First-principles data

[r2SCAN+rVV10] BCl4Li [I-4]: density ρ = 2.00 g/cm^3, decomposition energy (negative if stable) = 31 meV per atom, E_coh per atom = 3.65 eV atom⁻¹
[r²SCAN] Pd5SnP [P4/mmm]: density ρ = 10.37 g/cm^3, decomposition energy (negative if stable) = -34 meV per atom, E_coh per atom = 4.43 eV atom⁻¹, DOS(EF) = 0.44 per eV per atom
[r2SCAN+rVV10] Cs2O3Sn2 [Pm-3m], ISPIN = 1: density ρ = 5.11 g/cm^3, E_coh per atom = 4.03 eV atom⁻¹; vs experimental value: Cs2O3Sn2 (orthorhombic, Pnma): density 4.84 g/cm³
[GGA-PBE] Ac3Ga [Cmcm]: density ρ = 8.14 g/cm^3, decomposition energy (negative if stable) = 49 meV per atom, E_coh per atom = 3.63 eV atom⁻¹, DOS(EF) = 1.62 per eV per atom
[r²SCAN] CdNaSb [F-43m]: density ρ = 5.30 g/cm^3, decomposition energy (negative if stable) = 65 meV per atom, E_coh per atom = 1.95 eV atom⁻¹, DOS(EF) = 0.00 per eV per atom
[r²SCAN] BaAg2Pb [Pmmn]: density ρ = 8.04 g/cm^3, E_coh per atom = 2.99 eV atom⁻¹, DOS(EF) = 0.212 per eV per atom
[r2SCAN+D4] BrMoSe3Ta [P3m1]: density ρ = 7.04 g/cm^3, decomposition energy (negative if stable) = 57 meV per atom
[r²SCAN] Au4PbSb2Tl [Pm]: density ρ = 11.51 g/cm^3, decomposition energy (negative if stable) = 19 meV per atom, E_coh per atom = 3.03 eV atom⁻¹, DOS(EF) = 0.21 per eV per atom
[rev-vdW-DF2] HfOsSi [P-62m]: density ρ = 14.04 g/cm^3, decomposition energy (negative if stable) = 13 meV per atom, DOS(EF) = 0.44 per eV per atom
[r²SCAN] Ac2NiPd [Pmma]: density ρ = 9.56 g/cm^3, E_coh per atom = 4.45 eV atom⁻¹, DOS(EF) = 0.685 per eV per atom
[r²SCAN] NbOs3 [Pm-3m]: density ρ = 18.49 g/cm^3, decomposition energy (negative if stable) = 55 meV per atom, E_coh per atom = 7.79 eV atom⁻¹, DOS(EF) = 0.98 per eV per atom
[r2SCAN+rVV10] BaCN2 [Pnnm]: density ρ = 3.86 g/cm^3, decomposition energy (negative if stable) = 25 meV per atom, E_coh per atom = 5.85 eV atom⁻¹; vs experimental value: BaCN2 (orthorhombic, Pn21a or Pnma): density 3.11 g/cm³ (single crystal, X-ray density, X-ray diffraction)
[r2SCAN+rVV10] As2BaPb2 [R-3m]: density ρ = 7.36 g/cm^3, decomposition energy (negative if stable) = -93 meV per atom, E_coh per atom = 3.61 eV atom⁻¹, DOS(EF) = 0.00 per eV per atom
[r²SCAN] NaSbBr2F2 [P-1]: density ρ = 4.17 g/cm^3, decomposition energy (negative if stable) = 7 meV per atom, E_coh per atom = 3.21 eV atom⁻¹
[r2SCAN+rVV10] Fr2I6InNa [Fm-3m]: density ρ = 5.18 g/cm^3, decomposition energy (negative if stable) = 19 meV per atom
[r2SCAN+rVV10] AgSnSb3Te3 [R3m]: density ρ = 6.99 g/cm^3, decomposition energy (negative if stable) = 62 meV per atom, E_coh per atom = 2.89 eV atom⁻¹, DOS(EF) = 0.12 per eV per atom